Calculated properties

r2SCAN shifted to the HSE06 gap + spin-orbit coupling gives tetragonal PbAc₂S₄ (I4̄2d, No. 122) a refractive index at long wavelengths of 2.76, an electronic permittivity of 7.60, a refractive index at 589 nm of 3.00, a birefringence at long wavelengths of 0.051, a birefringence at 589 nm of 0.084 and a Abbe number of 8.0.
r2SCAN shifted to the HSE06 gap predicts that tetragonal Zr₂Pd₂InBi (I4̄2d, No. 122) has a refractive index at long wavelengths of 4.55, an electronic permittivity of 20.7, a refractive index at 589 nm of 5.24, a birefringence at long wavelengths of 0.020, a birefringence at 589 nm of 0.265 and an onset of direct absorption at 1 per μm of 0.86 eV.
r2SCAN shifted to the HSE06 gap gives tetragonal NaBiCu₂F₈ (I422, No. 97) a refractive index at long wavelengths of 1.59, an electronic permittivity of 2.53, a refractive index at 589 nm of 1.61, a birefringence at long wavelengths of 0.033, a birefringence at 589 nm of 0.037 and a Abbe number of 53.
r2SCAN shifted to the HSE06 gap predicts that triclinic TaTeO₅ (P1, No. 1) has a refractive index at long wavelengths of 2.19, an electronic permittivity of 4.81, a refractive index at 589 nm of 2.27, a birefringence at long wavelengths of 0.188, a birefringence at 589 nm of 0.226 and a Abbe number of 20.